r²SCAN+rVV10//rev-vdW-DF2 run on Al(CH₃)ClF* on Al/Ru-terminated RuAl(110) (remark: the same calculation in rev-vdW-DF2 missed its lab check; the slab's lower magnetic state isn't used) finished: adsorbate binding energy (negative = attractive) = -2.20 eV, energy of formation from Al(s), CH₄(g), HCl(g), HF(g) and H₂(g) = -3.99 eV
DFT-r2SCAN run on amorphous phase of In-Ga-Zn-O with 1:1:4 cation stoichiometry, O atom (bonded to 4 Zn; 2.96 Å from the defect) at interstitial H (charge +1; as a hydroxyl; nearest metals Zn at 2.3 Å, Ga at 2.4 Å, Zn at 2.5 Å, Ga at 2.6 Å and Zn at 3.1 Å) (remark: not checked against measurements; a learned potential made the glass; includes a lasting rearrangement of the glass; without the cell's charged background, about 0.2 eV higher per unit of positive charge; with the core hole its sign may differ) finished: O 1s XPS binding energy shift (initial-state approximation) referenced to the mean of all O sites in the defect-free film = 0.07 eV, initial-state ΔBE(O 1s) vs. the same atom without the defect = 0.07 eV
DFT-r2SCAN run on amorphous phase of In-Ga-Zn-O with 3:1:1 cation stoichiometry, O atom (bonded to 1 In, 1 Ga and 2 Zn; 4.00 Å from the defect) at an O vacancy (charge +2; the missing O was bonded to 2 In and 1 Ga; nearest metals Ga at 1.8 Å, In at 2.0 Å, In at 2.5 Å, In at 3.4 Å and Zn at 3.5 Å) (remark: such values missed their lab check; a learned potential made the glass; includes a lasting rearrangement of the glass) finished: C_Q(¹⁷O) = -2.81 MHz, quadrupole asymmetry parameter η = 0.41
DFT-HSE06 run on ordered GeSe₀.₂₅S₀.₇₅ (space group P-1, #2), Niᵢ center, ordered alloy, chemical potentials referenced to the elemental phases (remark: a lower state may be missing; a hybrid suits this metal reservoir poorly; not checked against measurements) finished: formation energy with the Fermi level at midgap = 0.55 eV, lowest-formation-energy charge state at midgap = 1 e, defect formation energy at the valence band maximum (q = +2) = -0.66 eV, defect formation energy at the valence band maximum (q = +1) = -0.27 eV, defect formation energy at the valence band maximum (q = 0) = 0.65 eV, defect formation energy at the valence band maximum (q = -2) = 3.47 eV
DFT-r2SCAN run on C diffusion along the coincidence interface of Ir(111) with N-terminated WC-type TaN(0001), matched at 16:13 surface cells, rotated by 13.9°, TaN strained by 2.7% and 2.7% (remark: this method missed its lab check; an idealized interface) finished: Q ∥ [-101] (incl. any defect formation) = 1.68 eV, Q ∥ [1-21] (incl. any defect formation) = 1.68 eV, change in diffusion activation energy from bulk to boundary (direction of lowest activation energy) = 0.13 eV, Q_gb,min − Q_bulk + E_seg = -1.89 eV
DD-PBE0 on HSE06 geometries run on β-silicon nitride (space group P6₃/m, #176), (Al_Si–Al_Si) defect complex, charge -1, spin 1/2, about Cs symmetry, nucleus: Si with 4 N at 1.69 to 1.75 Å, 3.43 Å from the atom with the most spin, mean of 4 alike finished: ∫(ρ↑ − ρ↓) dV over the atom's Voronoi cell = 0.000 electrons
r²SCAN on r²SCAN+rVV10 geometries run on a free-standing (010) film of 8 cation layers cut from polar orthorhombic (Pca21) Hf0.5Zr0.5O2, polar axis c, Hf and Zr in alternate planes, with 2 H2O taken up on each face per 27 Å² cell (remark: the same calculation in r2SCAN+rVV10 missed its lab check) finished: surface energy (mean of both faces, relative to the crystal and free H2O at 0 K) = -0.17 J m-2, energy of adsorption on the initially bare film, per H₂O (negative when energetically favoured) = -1.771 eV
r²SCAN+rVV10//rev-vdW-DF2 run on SiHCl₃* → SiCl₃* + H* over Si-terminated Mo₃Si(110) in the presence of 3.7 N(CH₃)₂ per nm², simulation cell of 1.35 nm² in the surface plane (remark: the same calculation in rev-vdW-DF2 missed its lab check on clean surfaces' barriers; the layer rearranges into a higher form than its reference, and a lower one may exist; the search may have missed a lower arrangement of the layer; it binds differently on the clean surface; the clean surface's value is doubtful) finished: transition-state energy relative to that on the clean surface, both referenced to the gas phase = 0.67 eV
HSE06 + one-dimensional multiphonon theory run on zircon (ZrSiO₄), P_Si center, overall spin moment 1 μB when the defect charge is 0, 0 μB when it is -1, metastable arrangement when it is 0 (remark: one charge is never the lowest (negative U); it has rearranged away from the named sites; one vibration describes it poorly; other routes probably dominate; such values missed their lab check badly, and real capture can be far faster) finished: direct NMP hole capture cross section, 300 K, charge state -1 = 2.4e-23 cm², direct NMP hole capture cross section, 150 K, charge state -1 = 1.7e-23 cm², direct NMP hole capture cross section, 450 K, charge state -1 = 7.1e-23 cm², nonradiative hole capture coefficient at 300 K, direct multiphonon emission, for a centre initially in charge state -1 = 1.4e-16 cm³/s, E_a of the hole-capture cross-section σ_p(T) around 300 K (initial charge state q = -1) = 0.05 eV
ωB97M-V/C-PCM//B3LYP-D4 run on aqueous silicon oxynitride etch step in which water breaks the Si-N bond of the model cluster Si(OSiH₃)(NH₂)₂-NHSiH₃ with the help of NH₃, explicit solvation by 3 further H2O, 1 mol dm⁻³ etchant, by an associative mechanism (remark: this method missed its lab check) finished: relative Gibbs energy of the pre-reactive complex (25 °C, separated reactants as zero) = 30.1 kJ/mol, ΔG of TS1 for Si-O bond formation at 25 °C with respect to the separate reactants = 56.5 kJ/mol, relative Gibbs energy of intermediate 1 (adduct, 25 °C, separated reactants = 0) = 52.8 kJ/mol, relative Gibbs energy of the adduct INT2 (25 °C, separated reactants as zero) = 55.2 kJ/mol, Gibbs energy of the third reaction intermediate (adduct) minus the summed Gibbs energies of the individual reactants at 25 °C = 6.2 kJ/mol, ΔG(isolated reactants → H-transfer TS4) at 25 °C = 60.3 kJ/mol
r²SCAN+rVV10 run on Al₃O₃N in the amorphous state, reaction Al-O + HBr → Al-Br + H-O of one molecule with one Al-O bond, attack at Al bearing 2 O and 2 N, one 1.79 Å bond chosen as representative, leaving O attached to 3 Al with its other bonds 119° and 139° from it (remark: a learned potential made the glass; other bonds change too; the molecule falls apart with no barrier; includes a lasting rearrangement of the glass) finished: ZPE correction to the reaction energy (from the gas-phase molecule and pristine glass) = 0.18 eV
r²SCAN+rVV10//rev-vdW-DF2 run on Co(PF₃)(ads) → Co(ads) + PF₃(ads) on CoSi₂(110) with mixed Co/Si termination (remark: the same calculation in rev-vdW-DF2 missed its lab check) finished: forward activation barrier from the adsorbed reactant = 0.90 eV